Computed values

(101)-oriented alpha-cristobalite SiO₂ with 4.9 Q3 Si-OH surface sites per nm², band of the Si-O stretch of O bonded to Al and Si (mixed with the Al-O stretch of O bonded to Al and Si; one mode per cell) at the reacting site after the step O-SiMe3* + AlMe3 → O-AlMe2* + SiMe4 (earlier: SiMe3(NMe2) binds at O-H and loses NMe2 as HNMe2), computational cell 1.6 nm² in area by rev-vdW-DF2 (remark: such values missed their lab check in r2SCAN+rVV10; the product may have lower forms) -> harmonic wavenumber 1052 cm-1